Ta$_{2}$AlC (tantalum aluminum carbide) [P6$_{3}$/mmc, No. 194], vacancy-mediated migration of Be, replacing aluminum, with an aluminum-site vacancy as its partner; RPBE on r2SCAN geometries (remark: not checked against measurements; activation energies built on it missed their lab check); migration barrier (within the (001) plane): 0.67 eV; top of the highest hop in which the guest moves (above the lowest guest-vacancy pair): 0.58 eV